Calculated properties

GaHg$_2$CuS$_4$ in I$\bar{4}$ by r2SCAN => incompressibility 70 GPa
GaCo$_5$Mn$_6$ in Cmmm by r2SCAN => incompressibility 152 GPa
Cd3ZnSe4 in I-42m by r²SCAN+rVV10 => incompressibility 57 GPa
CdCu$_2$SiS$_4$ in Pmn2$_1$ by r2SCAN => incompressibility 80 GPa
CdTl$_2$Te$_2$ in P2$_1$/c by r²SCAN+rVV10 => incompressibility 22 GPa
Sc7In8NbF48 in R-3 by r2SCAN => incompressibility 14 GPa
Nb2B3 in Cmcm by r2SCAN => incompressibility 287 GPa
Al$_3$Ni$_4$Si in Im$\bar{3}$m by r2SCAN => incompressibility 190 GPa
Ir$_3$PrB$_2$ in P6/mmm by r²SCAN+rVV10 => incompressibility 263 GPa
Al$_3$ErBaSiO$_3$N$_4$ in P6$_3$mc by r²SCAN+rVV10 => incompressibility 171 GPa
Ti$_3$Pb$_2$O$_8$ in C2/m by r2SCAN => incompressibility 76 GPa
Nb$_3$P in I$\bar{4}$ by r2SCAN => incompressibility 205 GPa
CsSmSe2 in R-3m by r²SCAN+rVV10 => incompressibility 39 GPa
ZrTi16Fe15 in Fm-3m by r2SCAN => incompressibility 113 GPa
pyrite-type platinum diantimonide by r2SCAN => incompressibility 117 GPa
MgPbI$_4$ in P2/m by r²SCAN+rVV10 => incompressibility 16 GPa
Mo$_3$Y$_2$Si$_4$ in Pnma by r2SCAN => incompressibility 160 GPa
InCdGeAs$_3$ in Cm by r²SCAN+rVV10 => incompressibility 61 GPa
ScV2O6 in P21/m by r²SCAN+U => incompressibility 57 GPa
GaBaN in C2/m by r²SCAN+rVV10 => incompressibility 50 GPa
Cd2SnAs4 in Pnma by r2SCAN => incompressibility 46 GPa
Bi$_3$Rh$_2$Ca$_3$ in Cmcm by r²SCAN+rVV10 => incompressibility 65 GPa
PbAgBr$_3$ in R3c by r²SCAN+rVV10 => incompressibility 32 GPa
InNi$_2$Sc in Fm$\bar{3}$m by r²SCAN+rVV10 => incompressibility 138 GPa
K4As2Se5 in Cm by r2SCAN => incompressibility 11 GPa
Ni$_5$Y$_2$B$_4$ in C2/m by r2SCAN => incompressibility 168 GPa
alpha-tetraphosphorus trisulfide diiodide by r²SCAN+rVV10 => incompressibility 10 GPa
ZrY$_3$N$_4$ in Cmmm by r²SCAN+rVV10 => incompressibility 197 GPa
Sc2NiSi3 in Fmmm by r2SCAN => incompressibility 118 GPa
FeCoSi in Pnma by PBEsol => incompressibility 239 GPa
Sc4ZrN4 in I4/m by PBEsol => incompressibility 179 GPa
Rh$_4$Fe$_3$Si in R$\bar{3}$m by r2SCAN => incompressibility 215 GPa